First-principles data

Ti6CON (space group P42nm) by MACE-MPA-0 (machine-learned potential) (remark: doubtful: the cell and its end members may not have kept one structure) -> enthalpy of mixing ΔH_mix from the P42/mnm end members Ti₆C₂N and Ti₆O₂N -14.31 meV/atom